first intermediate of Ga–N bond scission in Ga(OH)F(H2O)-NHGa(OH)2(H2O) (GaN cluster model) by aqueous HF2⁻, 3 further explicit waters, etchant at 1 mol/L, a path on which the metal first binds the new group; at this point: with the bond whole and a new group other than water on the metal; B3LYP-D4/C-PCM; Ga-N distance (bond to the leaving group) 2.027 Å